- Pb2Sn2Ta11Ti [C2]: SevenNet-0 (machine-learned potential) average volume per atom 19 Å³ per atom
- Al2RhRu2Ta [P4mm]: DFT (r2SCAN) lattice parameter a 3.088 angstrom, unit-cell edge length c 8.979 angstrom, density ρ 10.47 g/cm^3, nearest-neighbor distance averaged over all atoms 2.616 angstrom, mean bond length at the Ta site for 14-fold coordination 2.852 angstrom
- Fe2Pt, film with its surfaces parallel to the (001) planes, roughly 11 Å in thickness, outermost Fe sites occupied by Ni: DFT-PBEsol work function 5.0 eV
- AgF5K(100) slab [C2/m], 8.5 Å thick layer: mBEEF work function 9.2 eV
- Ti3W2Zn, film with its surfaces parallel to the (110) planes, roughly 9 Å in thickness, outermost Ti sites occupied by Zr: DFT (r2SCAN) work function 4.2 eV
- Sr2PtH4 [I4/mmm], neutral Pt vacancy, 35-atom cell, from the pure elements: PET-OMat-S (machine-learned potential) E_f 2.0 eV
- Hf5W [Cmmm]: PET-MAD-S 1.6 (machine-learned potential) Debye temperature derived from elastic moduli 229.2 K
- C5Nb4V, film with its surfaces parallel to the (110) planes, approx. thickness: 9 Å, orientation: {321} (parent cubic basis), substitution: Mo for outermost Nb: DFT (r2SCAN) N(E) within ~0.2 eV of E_F 0.452 states/eV per atom
- Eu2H6Ru [Fm-3m]: SevenNet-0 (machine-learned potential) average volume per atom 12 Å³ per atom
- C3Nb2Ti [C2/m], neutral Ti on the Nb site (Ti(Nb)) (site 2 of 3), relative to the pure elements, supercell of 36 atoms: TM (remark: doubtful: it includes the strain energy of another functional's geometry) E_f -0.6 eV
- TlAsTe2 [R3m], (11-20) surface, 6.2 Å film: HSE03 calculated band-gap energy 1.0 eV [lab value: bulk TlAsTe2 (amorphous): optical gap 0.62 eV (300 K)]
- ordered Ge0.125Si0.875 [P2/c], neutral missing Si atom (v(Si)) (site 4 of 4), 32-atom supercell: hybrid DFT (HSE06) calculated ε(lowest unoccupied) − ε(highest occupied) 0.000 eV